Computed values

r²SCAN gives Ta2ZnGa2Al3 intermetallic [No. 115] (remark: +0.54 eV on another face) a hydrogen adsorption energy minus nitrogen adsorption energy with the r2SCAN meta-GGA functional of 1.39 eV.